{"formula": "strontium zirconium selenide (Sr₃Zr₂Se₇)", "sg": "I4/mmm, tetragonal", "case": "in the unit cell of Sr₃Ru₂Se₇", "xc": "r2SCAN meta-GGA", "density of states within about 0.4 eV of the Fermi energy [states/eV per atom]": 0.088}
{"formula": "ScInSeTe₂", "sg": "R-3m, rhombohedral", "case": "R-3m site ordering, fraction of unlike pairs = 0%", "xc": "rev-vdW-DF2", "density of states within about 0.4 eV of the Fermi energy [states/eV per atom]": 0.268}
{"formula": "Cu2ZrTe3", "sg": "P21/m", "xc": "DFT-LDA", "density of states within about 0.4 eV of the Fermi energy [states/eV per atom]": 0.164}
{"formula": "intermetallic Ti₆PdSn", "sg": "P-3, trigonal", "xc": "GGA-PBEsol", "density of states within about 0.4 eV of the Fermi energy [states/eV per atom]": 1.152, "ΔE vs. Pm-3 order [meV atom⁻¹]": -23.24}
{"formula": "hafnium niobium sulfide (HfNbS₄)", "sg": "P-3m1, trigonal", "case": "+2.4% [1-100] uniaxial strain, lateral dimensions fixed", "xc": "SCAN", "density of states within about 0.4 eV of the Fermi energy [states/eV per atom]": 0.364}
{"formula": "intermetallic TiNi₅", "sg": "P6₃/mmc, hexagonal", "xc": "TM", "density of states within about 0.4 eV of the Fermi energy [states/eV per atom]": 1.261}
{"formula": "Hf3ZrS5Te3", "sg": "P3m1", "case": "+2.4% biaxial strain in the (0001) plane", "xc": "DFT-LDA", "density of states within about 0.4 eV of the Fermi energy [states/eV per atom]": 0.282}
{"formula": "intermetallic Fe₇Pt₂Co₅", "sg": "P4/mmm, tetragonal", "case": "under 12 GPa pressure", "xc": "MS-B86bl", "density of states within about 0.4 eV of the Fermi energy [states/eV per atom]": 0.612, "spin polarization P close to the Fermi level [%]": -50.39, "maximum spin magnetic moment on a single atom [μB]": 2.904}
{"formula": "intermetallic HfMn₂Ni₉", "sg": "P4/mmm, tetragonal", "case": "-0.75% [100] uniaxial strain", "xc": "r2SCAN meta-GGA", "density of states within about 0.4 eV of the Fermi energy [states/eV per atom]": 0.591, "spin polarization P close to the Fermi level [%]": -25.73, "maximum spin magnetic moment on a single atom [μB]": 3.698, "elastic strain energy [meV atom⁻¹]": 0.301, "axial stress under uniaxial loading (tensile positive) [GPa]": -1.168}
{"formula": "intermetallic Ba₅SrLa₂In₈", "sg": "I4/mmm, tetragonal", "case": "(100) plane strained biaxially by -1%", "xc": "vdW-DF", "density of states within about 0.4 eV of the Fermi energy [states/eV per atom]": 0.723}
{"formula": "niobium cobalt germanide (NbCoGe)", "sg": "Pnma, orthorhombic", "xc": "r2SCAN meta-GGA", "density of states within about 0.4 eV of the Fermi energy [states/eV per atom]": 0.536}
{"formula": "intermetallic TaTcIrAl", "sg": "P-43m, cubic", "xc": "GGA-PBEsol", "density of states within about 0.4 eV of the Fermi energy [states/eV per atom]": 0.257, "ΔE vs. F-43m order [meV atom⁻¹]": 22.95}
{"formula": "La₃GeS₂", "sg": "C2/c, monoclinic", "xc": "r2SCAN meta-GGA", "density of states within about 0.4 eV of the Fermi energy [states/eV per atom]": 0.339}
{"formula": "Co₃Ni₃Ge₂Si₄", "sg": "Pm, monoclinic", "case": "under 4 GPa pressure", "xc": "r2SCAN meta-GGA", "remark": "doubtful: the average over energy may be far from the value at the Fermi level itself, and can even change the other way", "density of states within about 0.4 eV of the Fermi energy [states/eV per atom]": 0.488}
{"formula": "Cr4TlGa", "sg": "P4/nmm", "xc": "r2SCAN+rVV10", "remark": "doubtful: the cells may be in different spin or electronic states, so their differences needn't come from the stated change", "density of states within about 0.4 eV of the Fermi energy [states/eV per atom]": 0.538}
{"formula": "intermetallic Fe₂Ni₂OsIr₇", "sg": "Cmm2, orthorhombic", "xc": "r2SCAN meta-GGA", "density of states within about 0.4 eV of the Fermi energy [states/eV per atom]": 0.940, "spin polarization P close to the Fermi level [%]": -2.99, "maximum spin magnetic moment on a single atom [μB]": 3.012}
{"formula": "bismuth tetroxide (BiO₂)", "sg": "P4₂/mnm, tetragonal", "case": "starting from the rutile prototype", "xc": "optB88-vdW", "density of states within about 0.4 eV of the Fermi energy [states/eV per atom]": 0.386}
{"formula": "ordered Ta₂Se₀.₂₅S₀.₇₅", "sg": "I4mm, tetragonal", "case": "under 3 GPa pressure", "xc": "BEEF-vdW", "density of states within about 0.4 eV of the Fermi energy [states/eV per atom]": 0.554}
{"formula": "Ca4Ir2RhPtN4", "sg": "Fmmm", "xc": "PBEsol+SOC", "density of states within about 0.4 eV of the Fermi energy [states/eV per atom]": 0.355}
{"formula": "FePd5Sb", "sg": "P4/mmm", "case": "-2.25% uniaxial strain along [110], other dimensions held", "xc": "r2SCAN meta-GGA", "density of states within about 0.4 eV of the Fermi energy [states/eV per atom]": 0.376, "maximum spin magnetic moment on a single atom [μB]": 3.551}
{"formula": "As₂PTe₃", "sg": "P-3m1, trigonal", "xc": "r2SCAN+rVV10", "density of states within about 0.4 eV of the Fermi energy [states/eV per atom]": 0.192}
{"formula": "ordered SnS₀.₅Se₁.₅", "sg": "Pmm2, orthorhombic", "xc": "vdW-DF-C09", "density of states within about 0.4 eV of the Fermi energy [states/eV per atom]": 0.215}
{"formula": "Mn6Fe3Co2Ni", "sg": "Cm", "case": "Cm order with 67% unlike pairs", "xc": "r2SCAN meta-GGA", "density of states within about 0.4 eV of the Fermi energy [states/eV per atom]": 1.272}
{"formula": "niobium cobalt silicide (NbCo₆Si₅)", "sg": "Cmmm, orthorhombic", "case": "under 6 GPa pressure", "xc": "r2SCAN meta-GGA", "density of states within about 0.4 eV of the Fermi energy [states/eV per atom]": 0.649}
{"formula": "Ta₂TiSi₂C₅", "sg": "P3m1, trigonal", "case": "P3m1 site ordering, fraction of unlike pairs = 40%", "xc": "GGA-PBEsol", "density of states within about 0.4 eV of the Fermi energy [states/eV per atom]": 0.261, "energy measured from that of the P3m1 ordering with an unlike-pair fraction of 20% [meV atom⁻¹]": 39.62}
{"formula": "TaMo3Se6Te2", "sg": "Cm", "case": "+2% uniaxial strain along [100], other dimensions held", "xc": "r2SCAN+D3(BJ)", "density of states within about 0.4 eV of the Fermi energy [states/eV per atom]": 0.376, "elastic strain energy [meV atom⁻¹]": 1.211, "axial stress under uniaxial loading (tensile positive) [GPa]": 0.831}
{"formula": "intermetallic Mn₃Pt", "sg": "P-4m2, tetragonal", "xc": "DFT-LDA", "density of states within about 0.4 eV of the Fermi energy [states/eV per atom]": 1.238, "maximum spin magnetic moment on a single atom [μB]": 1.949, "expt.": "Mn3Pt (cubic, Pm-3m): ordered moment 3 μB (for Mn, 77 K)"}
{"formula": "manganese aluminum germanide (Mn₆Al₅Ge)", "sg": "Cmmm, orthorhombic", "xc": "GGA-PBEsol", "density of states within about 0.4 eV of the Fermi energy [states/eV per atom]": 0.925, "spin polarization P close to the Fermi level [%]": -72.50, "maximum spin magnetic moment on a single atom [μB]": 1.932}
{"formula": "vanadium molybdenum phosphide (VMoP₂)", "sg": "P-3m1, trigonal", "xc": "MS2", "density of states within about 0.4 eV of the Fermi energy [states/eV per atom]": 0.509}
{"formula": "Cd5Ir6Al", "sg": "Immm", "xc": "WC", "density of states within about 0.4 eV of the Fermi energy [states/eV per atom]": 0.862}
{"formula": "Nb15V", "sg": "Cmmm", "xc": "TASK", "density of states within about 0.4 eV of the Fermi energy [states/eV per atom]": 1.321}
{"formula": "Sb₃AsSe₃", "sg": "R-3m, rhombohedral", "case": "in the unit cell of Sb₃AsTe₃", "xc": "rev-vdW-DF2", "density of states within about 0.4 eV of the Fermi energy [states/eV per atom]": 0.203}